1. Fm-3m RbBr(110) on R-3m RbLaSe2(10-14): r²SCAN+rVV10 work of separation 0.299 J m⁻², shortest film–substrate distance 3.22 Å, interface dipole barrier -0.342 eV
2. film of hexagonal ruthenium(0001) on tetragonal niobium tetratelluride (100): r²SCAN+rVV10 work of separation 1.72 J m⁻², shortest film–substrate distance 2.53 Å, Φ(Ru) − Φ(NbTe$_{4}$) 0.346 eV
3. film of cubic carbon(100) on pyroxene-type BiGaO$_{3}$(100): r²SCAN+rVV10 work of separation 2.31 J m⁻², shortest film–substrate distance 1.41 Å, interface dipole barrier 2.23 eV
4. film of anti-K2NiF4-type Ca$_{4}$Bi$_{2}$O(001) on cubic beryllium selenide (110): r²SCAN+rVV10 work of separation 0.285 J m⁻², shortest film–substrate distance 2.85 Å, interface dipole barrier -0.202 eV
5. film of fcc nickel(111) on trigonal tantalum hemicarbide (0001): r²SCAN+rVV10 work of separation 5.68 J m⁻², shortest film–substrate distance 2.43 Å, Φ(Ni) − Φ(Ta$_{2}$C) 0.128 eV
6. film of tetragonal copper aluminum diselenide (110) on B3 beryllium telluride (110): r²SCAN+rVV10 work of separation 1.16 J m⁻², shortest film–substrate distance 2.21 Å, interface dipole barrier 0.123 eV
7. film of rock-salt niobium nitride (100) on tetragonal tungsten disilicide (001): r²SCAN+rVV10 work of separation 3.63 J m⁻², shortest film–substrate distance 1.78 Å, Φ(NbN) − Φ(WSi$_{2}$) -1.38 eV
8. film of γ-Li$_{3}$PO$_{4}$(100) on orthorhombic magnesium silicon nitride (120): r²SCAN+rVV10 work of separation 2.05 J m⁻², shortest film–substrate distance 1.83 Å, interface dipole barrier -2.03 eV
9. film of tetragonal tin dioxide (100) on cubic barium telluride (100): r²SCAN+rVV10 work of separation 0.973 J m⁻², shortest film–substrate distance 2.47 Å, interface dipole barrier 2.41 eV
10. P63/mmc TaS2(0001) on Cmcm Hf3AlN(001), fit 3: r²SCAN+rVV10 work of separation 2.39 J m⁻², shortest film–substrate distance 2.41 Å, Φ(TaS$_{2}$) − Φ(Hf$_{3}$AlN) 2.40 eV
11. film of tetragonal iron(II) fluoride (101) on grossite calcium dialuminate (100): r²SCAN+rVV10 work of separation 1.31 J m⁻², shortest film–substrate distance 1.81 Å, interface dipole barrier 1.36 eV
12. Pm-3m SrTiO3(100) on Fm-3m MgO(100): r²SCAN+rVV10 work of separation 0.751 J m⁻², shortest film–substrate distance 1.93 Å, interface dipole barrier 0.407 eV